Calculated properties

At the vdW-DF level, Si(In) in HfPdAgIn (F-43m, no. 216) (1 out of 8) (remark: doubtful: it includes the strain energy of another functional's geometry) shows a substitution energy of 0.39 eV. According to DFT (PBEsol), Li substituting for Cd (next to 4 Se) in MgCd4S3Se2 (Cm) (1 in 12) has a substitution energy of -0.04 eV. According to DFT (PBEsol), Sn(Bi) (site 2 of 2) in MgFeBi2O6 (R3, no. 146) (1 out of 8) (remark: doubtful: the cells may differ in a second way, such as a distortion that only some of them made, so their differences needn't come from the stated change) has a substitution energy of 0.09 eV. According to DFT (PBEsol), Pb(Sn) (site 6 of 8) in Au5Cu3Sn8 (P3m1, no. 156) (1 out of 24) has a substitution energy of 0.40 eV.